DFT results

Crystal & System & Method & Remark & Result \\
\hline
hydroxyl-covered monoclinic ZrO₂(1̄11) with a bridging OH density of 4.5 × 10¹⁴ cm⁻² & Hf atom (in Cl2HHfO; bonded to O and 2 Cl, and to 3 O of the surface) of the adsorbed product of the step O-HfCl3* + H2O → O-HfCl2(OH)* + HCl (earlier: HfCl4 binds at O-H and loses Cl as HCl), at a coverage of 0.75/nm² & HSE06 ΔSCF on r²SCAN+rVV10 geometries & its lab check passed, but had no case like this; its calibration, in a metal, may not carry over; the product may have lower forms; less sure for a transition metal in a compound & Hf 4f7/2 binding energy (referenced to the vacuum level of the adsorbate-free surface, calibrated to one measured line) 21.01 eV \\
a-SiO₂ with a surface OH coverage of 4.1 per nm² & reaction [C2H5O]* + MoF6 → F* + [C2H5O]MoF5 at a full inhibitor layer of ethanol (bound by EtOH + OH* → C2H5O* + H2O; 3.4 per nm²), less one molecule per cell,, in-plane cell area 1.45 nm², pressure of the gas 10 Pa & transition-state theory on optB88-vdW//r²SCAN+rVV10 & not checked against measurements; one patch of a glass that a learned potential made; the slab has a lower form; with estimated vibrations & log10 of the forward rate constant from the adsorbed state (s⁻¹) at 400 °C 1.5 \\
polar orthorhombic (Pca21) HfO2 with Ce on 6.25% of the cation sites & (111) film at +2% biaxial strain, one quasi-random Hf30Ce2O64 cell, uniform polarization reversal with the polar and spacer layers swapping roles & LDA & not checked against measurements & relative energy of the reversed state (initial state = 0, dopants not redistributed) 0.0 meV per formula unit; spontaneous polarization P_s (half the switched charge along c) 49.6 μC cm⁻² \\
pair of neutral Kr and Pt atoms in vacuum & for the lowest-energy unrestricted determinant found & scalar-relativistic r²SCAN & - & ⟨S²⟩ at 0.35 Å 6.11; ⟨S²⟩ at 0.4 Å 2.02; ⟨S²⟩ at 0.45 Å 0.00; ⟨S²⟩ at 0.5 Å 0.00; ⟨S²⟩ at 0.6 Å 0.00; ⟨S²⟩ at 0.7 Å 0.08 \\